Simulation summary

Within rev-vdW-DF2, the band of the bend of OH bonded to Hf and Si (mixed with the Si-O stretch of OH bonded to Si; bend of OH bonded to Si; the higher in wavenumber of 2 such; 2 modes per cell) at the reacting site before the step Hf-O-H* + TiCl4 → Hf-O-TiCl3* + HCl (earlier: HfCl4 binds at O-H and loses Cl as HCl, then H2O replaces the grafted group's Cl with OH, releasing HCl (three times)) on low-cristobalite SiO2(101) (single-silanol coverage: 4.9 nm⁻²) (A_cell = 1.6 nm²) (remark: such values missed their lab check in r2SCAN+rVV10) is found to have an intensity-weighted centroid of the harmonic frequencies of 980 cm⁻¹.